## CoAl (Pm-3m), under uniaxial compression along [111], all other stress components relaxed
r²SCAN results
remark: past the first instability in r2SCAN
transverse strain (along [1-10], at 30% compressive strain): 7.2 %

## NaCl (Fm-3m), under uniaxial tension along [111], all other stress components relaxed
r²SCAN results
remark: past the first instability in r2SCAN
transverse strain (perpendicular to the load and to [1-10], at 22.5% tensile strain): -3.4 %
transverse strain (perpendicular to the load and to [1-10], at 25% tensile strain): -3.5 %
transverse strain (perpendicular to the load and to [1-10], at 27.5% tensile strain): -3.4 %
transverse strain (perpendicular to the load and to [1-10], at 30% tensile strain): -3.3 %
transverse strain (perpendicular to the load and to [1-10], at 32.5% tensile strain): -3.1 %
transverse strain (perpendicular to the load and to [1-10], at 35% tensile strain): -2.9 %

## GaN (P6_3mc), ordered alloy with Ge on 1 of 8 Ga sites, B4 parent lattice, cell formula Ga7GeN8, cell symmetry P3m1, total charge 0, tensile axis [0001], uniaxial stress conditions
r²SCAN results
remark: run without spin, though a magnetic state lies lower at the highest stress
transverse strain (perpendicular to the load and to [2-1-10], at 1% tensile strain): -0.2 %
transverse strain (perpendicular to the load and to [2-1-10], at 2.5% tensile strain): -0.6 %
transverse strain (perpendicular to the load and to [2-1-10], at 5% tensile strain): -1.1 %
transverse strain (perpendicular to the load and to [2-1-10], at 7.5% tensile strain): -1.5 %
transverse strain (perpendicular to the load and to [2-1-10], at 10% tensile strain): -1.8 %
transverse strain (perpendicular to the load and to [2-1-10], at 11.2% tensile strain): -1.9 %

## CdTe (F-43m), under uniaxial compression along [111], all other stress components relaxed
r²SCAN results
transverse strain (along [1-10], at 0.8% compressive strain): 0.2 %
transverse strain (along [1-10], at 2% compressive strain): 0.6 %
transverse strain (along [1-10], at 4% compressive strain): 1.2 %
transverse strain (along [1-10], at 6% compressive strain): 1.8 %
transverse strain (along [1-10], at 8% compressive strain): 2.4 %
transverse strain (along [1-10], at 10% compressive strain): 3.1 %

## AlP (F-43m), in tension along [110], other stresses relaxed
r²SCAN results
transverse strain (along [001], at 15% tensile strain): -8.4 %
transverse strain (along [001], at 17.5% tensile strain): -10.0 %
transverse strain (along [001], at 20% tensile strain): -11.7 %
transverse strain (along [001], at 22.5% tensile strain): -13.4 %
transverse strain (along [001], at 25% tensile strain): -15.3 %
transverse strain (along [001], at 27.5% tensile strain): -17.7 %

## ZnTe (F-43m), under uniaxial tension along [100], all other stress components relaxed
r²SCAN results
transverse strain (perpendicular to the load and to [010], at 15% tensile strain): -4.1 %
transverse strain (perpendicular to the load and to [010], at 17.5% tensile strain): -4.6 %
transverse strain (perpendicular to the load and to [010], at 20% tensile strain): -5.0 %
transverse strain (perpendicular to the load and to [010], at 22.5% tensile strain): -5.4 %
transverse strain (perpendicular to the load and to [010], at 25% tensile strain): -5.7 %
transverse strain (perpendicular to the load and to [010], at 27.5% tensile strain): -6.0 %

## ZnO (P6_3mc), wurtzite-type, compressed along [2-1-10] with transverse and shear stresses relaxed to zero
r²SCAN results
remark: past the first instability in r2SCAN
transverse strain (perpendicular to the load and to [0001], at 26% compressive strain): 9.2 %
transverse strain (perpendicular to the load and to [0001], at 28% compressive strain): 9.7 %
transverse strain (perpendicular to the load and to [0001], at 30% compressive strain): 10.4 %

## CdS (F-43m), under uniaxial tension along [110], all other stress components relaxed
r²SCAN results
transverse strain (perpendicular to the load and to [001], at 1% tensile strain): 0.1 %
transverse strain (perpendicular to the load and to [001], at 2.5% tensile strain): 0.2 %
transverse strain (perpendicular to the load and to [001], at 5% tensile strain): 0.4 %
transverse strain (perpendicular to the load and to [001], at 7.5% tensile strain): 0.8 %
transverse strain (perpendicular to the load and to [001], at 10% tensile strain): 1.3 %
transverse strain (perpendicular to the load and to [001], at 12.5% tensile strain): 1.8 %

## Ru (P6_3/mmc), ordered alloy with Be on 1 of 16 Ru sites, neutral Ru15Be supercell, space group P-6m2, uniaxial tension along [0001], all other stress components relaxed
r²SCAN results
remark: run without spin, though a magnetic state lies lower at the highest stress
transverse strain (perpendicular to the load and to [2-1-10], at 1% tensile strain): -0.3 %
transverse strain (perpendicular to the load and to [2-1-10], at 2.5% tensile strain): -0.6 %
transverse strain (perpendicular to the load and to [2-1-10], at 5% tensile strain): -1.1 %
transverse strain (perpendicular to the load and to [2-1-10], at 7.5% tensile strain): -1.5 %
transverse strain (perpendicular to the load and to [2-1-10], at 10% tensile strain): -2.0 %
transverse strain (perpendicular to the load and to [2-1-10], at 12.5% tensile strain): -2.5 %

## GeTe (R3m), polar rhombohedral, pulled along [2-1-10], all other stress components relaxed to zero
r²SCAN results
remark: past the first instability in r2SCAN
transverse strain (perpendicular to the load and to [01-10], at 20% tensile strain): 0.4 %
transverse strain (perpendicular to the load and to [01-10], at 22.5% tensile strain): 1.6 %
transverse strain (perpendicular to the load and to [01-10], at 25% tensile strain): 2.8 %
transverse strain (perpendicular to the load and to [01-10], at 27.5% tensile strain): 3.5 %

## BaSnO3 (Pm-3m), cubic perovskite, uniaxial tensile stress along [111], all other stress components zero
r²SCAN results
transverse strain (along [1-10], at 1% tensile strain): -0.2 %
transverse strain (along [1-10], at 2.5% tensile strain): -0.6 %
transverse strain (along [1-10], at 5% tensile strain): -1.1 %
transverse strain (along [1-10], at 7.5% tensile strain): -1.5 %
transverse strain (along [1-10], at 10% tensile strain): -1.9 %

## Co (P63/mmc), in tension along [10-11], other stresses relaxed
GGA-PBEsol results
transverse strain (perpendicular to the load and to [-12-10], at 8.8% tensile strain): -10.4 %
transverse strain (perpendicular to the load and to [-12-10], at 10% tensile strain): -12.1 %

## NbN (Fm-3m), in compression along [111], other stresses relaxed
r²SCAN results
remark: in r2SCAN the structure is unstable, or nearly so, even before it's strained
transverse strain (along [1-10], at 12% compressive strain): 4.9 %
transverse strain (along [1-10], at 14% compressive strain): 5.9 %
transverse strain (along [1-10], at 16% compressive strain): 7.0 %
transverse strain (along [1-10], at 17.3% compressive strain): 7.8 %
transverse strain (along [1-10], at 18% compressive strain): 8.2 %
transverse strain (along [1-10], at 19% compressive strain): 8.8 %

## NiAl (Pm-3m), uniaxial tension along [100] superimposed on a constant hydrostatic pressure of 8 GPa, other stress components relaxed, stress and strain relative to the hydrostatic state
r²SCAN results
remark: past the first instability in r2SCAN
transverse strain (along [010], at 37.5% tensile strain): -10.7 %

## TaC (Fm-3m), under uniaxial tension along [110], all other stress components relaxed
r²SCAN results
remark: past the first instability in r2SCAN
transverse strain (along [001], at 10% tensile strain): -1.4 %
transverse strain (along [001], at 12.5% tensile strain): -1.8 %
transverse strain (along [001], at 15% tensile strain): -2.2 %
transverse strain (along [001], at 17.5% tensile strain): -2.7 %
transverse strain (along [001], at 20% tensile strain): -3.2 %
transverse strain (along [001], at 22.5% tensile strain): -3.6 %

## TaAl3 (I4/mmm), D0₂₂, uniaxial tension along [100], other stresses relaxed
r²SCAN results
transverse strain (along [010], at 1% tensile strain): -0.3 %
transverse strain (along [010], at 2.5% tensile strain): -0.8 %
transverse strain (along [010], at 5% tensile strain): -1.6 %
transverse strain (along [010], at 7.5% tensile strain): -2.3 %
transverse strain (along [010], at 10% tensile strain): -3.2 %
transverse strain (along [010], at 12.5% tensile strain): -4.3 %

## VAl3 (I4/mmm), D0₂₂, uniaxial tension along [001], other stresses relaxed
r²SCAN results
remark: run without spin, though a magnetic state lies lower at the highest stress; past the first instability in r2SCAN
transverse strain (perpendicular to the load and to [100], at 32.5% tensile strain): -1.8 %